- Sr2BN2Br (space group R-3m), -3% biaxial strain in the (0001) plane, other dimensions held: DFT-PBEsol conduction-band effective mass 0.36 mₑ
- Pb2TiSnO6 (space group Pmm2, orthorhombic): DFT-PBEsol conduction-band effective mass 0.60 mₑ
- NaZnVO4 (space group Cmcm, orthorhombic): DFT-PBE (remark: doubtful) conduction-band effective mass 3.90 mₑ
- K5AuO2I2 (space group Pbam), at 1 GPa: DFT-PBEsol conduction-band effective mass 0.92 mₑ
- W4S7Te (space group P3m1, trigonal), +3% uniaxial strain along [11-20]: GFN1-xTB (tight binding) conduction-band effective mass 0.62 mₑ
- B1 LiCl, +2% biaxial strain in the (001) plane, other dimensions held: DFT-PBEsol conduction-band effective mass 0.46 mₑ
- CdZnW2O8 (space group P2, monoclinic), +1% uniaxial strain along [010]: DFT-PBEsol conduction-band effective mass 1.75 mₑ
- TiSi2O6 (space group C2), +1% uniaxial strain along [010]: LAK (remark: doubtful) conduction-band effective mass 7.11 mₑ
- AgBP2S6, isolated sheet, +1.5% biaxial strain in its plane: r²SCAN+rVV10 conduction-band effective mass 0.66 mₑ
- AlBN2 (space group Amm2, orthorhombic): rVV10 conduction-band effective mass 0.45 mₑ
- Al2PAs (space group P3m1, trigonal), +2% uniaxial strain along [0001]: r²SCAN+D3(BJ) conduction-band effective mass 0.32 mₑ
- Ga5AlPAs5 (space group P3m1): DFT-PBE conduction-band effective mass 0.05 mₑ
- forsterite (Mg2SiO4) (space group Pnma), +0.75% uniaxial strain along [100]: DFT (r2SCAN) conduction-band effective mass 0.42 mₑ
- SnPtS4 (space group C2/m, monoclinic): DFT (LDA) (remark: doubtful: the gap is so narrow that the bands may be inverted) conduction-band effective mass 0.36 mₑ
- ZrSiC2 (space group Cm, monoclinic), at 6 GPa: DFT (r2SCAN) conduction-band effective mass 1.79 mₑ
- Li4ZnCd3As4 (space group P-43m, cubic), at 6 GPa: DFT-PBE conduction-band effective mass 0.04 mₑ
- Al8P7As (space group R3, rhombohedral): DFT-PBE conduction-band effective mass 0.16 mₑ
- GeSi2N4 (space group R3m, rhombohedral): DFT-PBE conduction-band effective mass 0.38 mₑ
- LaYAl2O6 (space group Imm2, orthorhombic), +3.6% shear strain between [001] and [100]: DFT-PBEsol conduction-band effective mass 0.83 mₑ
- Mg2TiSiO6 (space group R3, rhombohedral): DFT-PBE conduction-band effective mass 2.11 mₑ
- SrAl2ZrO6 (space group P4/mmm, tetragonal), at 4 GPa: DFT (r2SCAN) conduction-band effective mass 0.63 mₑ
- Sn4S2TeSe (space group Pm): rVV10 (remark: doubtful: the k-points may have missed a band edge, or a crossing of bands) conduction-band effective mass 0.34 mₑ
- In2Ga6Te3Se5 (space group P3m1, trigonal), at 0.5 GPa: PBE+D3(BJ) conduction-band effective mass 0.07 mₑ
- InGa3Tl2P6 (space group P-4m2, tetragonal): DFT-PBEsol conduction-band effective mass 0.03 mₑ